Calculated properties

1. hydroxylated monoclinic HfO2(001), with 7.6 bridging OH per nm², surface O atom (bonded to O and 3 Hf; 2.2 Å below the adsorbate-free surface's top heavy atom) beside reacted F2 (split into 2 × F (on Hf)), coverage 0.95 per nm²: PBEsol ΔSCF on r²SCAN+rVV10 geometries (remark: its lab check passed, but had no case like this; other products may be lower; less sure, as electrons probably drifted into a level that the hole pulls down) O 1s BE (vs. E_vac of the adsorbate-free surface, one-point calibration to experiment) 537.48 eV, EB(O 1s) − EB(substrate O 1s) 2.08 eV
2. α-cristobalite SiO2(101) with 4.9 Q³ silanols/nm², surface O atom (bonded to Si, and to Si of the adsorbate; 0.1 Å above the adsorbate-free surface's top heavy atom) beside the adsorbed product of the step O-SiH2(SiH3)* + O3 → O-SiH(SiH3)(OOOH)* (earlier: Si3H8 binds at O-H and loses SiH3 as SiH4), adsorption density 0.61 nm⁻²: PBEsol ΔSCF on r²SCAN+rVV10 geometries (remark: its lab check passed, but had no case like this; the product may have lower forms) O 1s BE (vs. E_vac of the adsorbate-free surface, one-point calibration to experiment) 537.78 eV, EB(O 1s) − EB(substrate O 1s) -0.16 eV